- InAl₃As₄ [P4̄3m], P_In, chemically ordered alloy: r²SCAN distance from the P atom to its nearest neighbour, As (charge +2) 2.39 Å, displacement of the P atom from the lattice site (charge +2) 0.03 Å, distance from the P atom to its nearest neighbour, As (charge 0) 2.53 Å, displacement of the P atom from the lattice site (charge 0) 0.01 Å, distance from the P atom to its nearest neighbour, As (charge -1) 2.42 Å, displacement of the P atom from the lattice site (charge -1) 1.13 Å